Calculated properties

[r2SCAN] Y6Zn2Sb (Immm): formation energy = -0.42 eV per atom
[r2SCAN+U] MnSbO2(PO4) (Pbcn): formation energy = -2.08 eV per atom
[r2SCAN] Cs2BrClF8 (Immm): formation energy = -1.66 eV per atom
[r2SCAN+rVV10] C18H18O4 (P-1, #2): formation energy = -0.20 eV per atom
[r2SCAN] Sc2Mg2IrIn6 (P4/mmm, #123): formation energy = -0.41 eV per atom
[r2SCAN+rVV10] Ba2NiCu2 (R-3m): formation energy = 0.04 eV per atom
[r2SCAN+rVV10] C15H10BrClO2S (P-1, #2): formation energy = -0.07 eV per atom
[r2SCAN] HfPd7As2 (I4/mmm, #139): formation energy = -0.58 eV per atom
[r2SCAN] Hf3Zr3IrBi2 (P-62m, #189): formation energy = -0.55 eV per atom
[r2SCAN+rVV10] C12H11Cl2N3Zn (P-1): formation energy = -0.18 eV per atom
[r2SCAN+rVV10] Y4NBr3Cl2 (C2/m, #12): formation energy = -2.00 eV per atom
[r2SCAN] MnPt5 (C2/m): formation energy = -0.32 eV per atom
[r2SCAN] Hf5Zr2Co2Pd (P4/mbm, #127): formation energy = -0.29 eV per atom
[r2SCAN] NdMn2 (Ama2, #40): formation energy = 0.00 eV per atom
[r2SCAN] HfTi3Ga4 (Pmma): formation energy = -0.46 eV per atom
[r2SCAN] Mn4Se2S3 (C2/m): formation energy = -0.91 eV per atom
[r2SCAN] Sc3ZrCu2 (P4mm, #99): formation energy = -0.12 eV per atom
[r2SCAN] TaNb6Au (Amm2, #38): formation energy = -0.08 eV per atom
[r2SCAN] MnCoB (Fmmm, #69): formation energy = -0.22 eV per atom
[r2SCAN] Ni2PdPt3 (P4/mmm, #123): formation energy = -0.12 eV per atom
[r2SCAN] Ca2HfNbN4 (P2/m, #10): formation energy = -1.59 eV per atom
[r2SCAN+U] Mn4O7F (P1, #1): formation energy = -1.92 eV per atom
[r2SCAN] Y3Au8Al3 (C2/m, #12): formation energy = -0.77 eV per atom
[r2SCAN] Ti3Ni2Si3 (Cmcm): formation energy = -0.81 eV per atom
[r2SCAN] CeZnSn (P6_3/mmc, #194): formation energy = -0.69 eV per atom
[r2SCAN+rVV10] Ra2MgSb2 (Ibam): formation energy = -1.07 eV per atom
[r2SCAN] Nb2V3Si4 (P2_1/c, #14): formation energy = -0.65 eV per atom
[r2SCAN] Ca2NiCu2 (Immm, #71): formation energy = -0.09 eV per atom
[r2SCAN] Sc4Rh2PtIn (R-3m, #166): formation energy = -0.93 eV per atom
[r2SCAN] RbVO2(SeO4)·3H2O (P21): formation energy = -1.38 eV per atom
[r2SCAN] MnRh2As (Immm): formation energy = -0.41 eV per atom
[r2SCAN] Hf2Zr6Fe (P-62m): formation energy = 0.04 eV per atom